Computed values

YAu2Zn [Fm-3m]; r2SCAN meta-GGA; nearest neighbours (Au–Zn): 2.94 Å; nearest neighbours (Y–Au): 2.94 Å
ordered Y3Mg1.5Zn0.5 [#11]; r2SCAN meta-GGA; volume: 27.8 Å³ per atom